r²SCAN predicts that rock-salt BaTe [Fm-3m] has a calculated E_gap of 2.00 eV.
GGA-PBEsol predicts that KMgLaN2 [P-4m2] (at 3 GPa) has a lattice parameter a of 4.260 angstrom, a unit cell dimension c of 6.010 angstrom, a theoretical density of 3.508 g/cm³, an average nearest-neighbour interatomic distance of 2.455 angstrom and an average La-site bond length (4 nearest neighbors) of 2.327 angstrom.